DFT results

TaB2 (0001) (P6/mmm) contact on MgAl2Se4 (0001) (R-3m)
functional: r2SCAN+rVV10 with HSE06 band edges
remark: this method failed a lab check: a barrier's change between two metals on one substrate
n-type barrier height: 0.341 eV
p-type barrier height: 1.62 eV

Ni4SnAs3 in No. 44
functional: r2SCAN
net spin moment: 0.00 μ_B/atom

TiO (201) (C2/m) deposited on MgB7 (010) (Imma)
functional: r2SCAN+rVV10
shortest interfacial contact distance: 2.02 Å
interface dipole Δ: -0.0330 eV

AuSn (10-10) (P63/mmc) deposited on AgAlSe2 (110) (I-42d)
functional: r2SCAN+rVV10
remark: this method failed a lab check: work of separation
work of separation: 0.944 J/m²

Cu2ZnGeS4 (001) (I-42m) deposited on Cs2TeBr6 (100) (Fm-3m)
functional: r2SCAN+rVV10
work of separation: 0.260 J/m²
shortest interfacial contact distance: 2.47 Å
interface dipole Δ: 0.918 eV

HfNCl/PtTe2 heterobilayer
functional: r2SCAN+rVV10 with HSE06 band edges
remark: this method failed a lab check: barrier for holes
valence band offset of PtTe2 with respect to HfNCl: 2.99 eV

C2/m NbAs2(001) on Fm-3m CoSi2(111)
functional: r2SCAN+rVV10
work of separation: 3.10 J/m²
shortest interfacial contact distance: 2.51 Å
contact potential difference Φ(NbAs2) − Φ(CoSi2): -1.23 eV

YMnSi in No. 62
functional: r2SCAN
modulus of rigidity: 58 GPa
E: 142 GPa

BaS (100) (Fm-3m)/La2O3 (110) (Ia-3) heterointerface
functional: r2SCAN+rVV10 with HSE06 band edges
valence band offset of BaS with respect to La2O3: 0.918 eV
conduction band offset of BaS with respect to La2O3: -0.927 eV

Im-3m Li(111) on R3m MoS2(0001)
functional: r2SCAN+rVV10
shortest interfacial contact distance: 2.41 Å
interface dipole Δ: -1.88 eV

Sc2Si in No. 62
functional: r2SCAN+rVV10
work of adhesion to Mg(0001) (r2SCAN+rVV10): 1.74 J/m²
r2SCAN+rVV10 interfacial energy with Mg(0001): 0.55 J/m²
ratio of work of adhesion to work of cohesion for the interface with Mg(0001) (DFT, r2SCAN+rVV10): 1.231

NbGe2/Ge (110) Schottky contact
functional: r2SCAN
interface energy E_int: 1.10 J/m²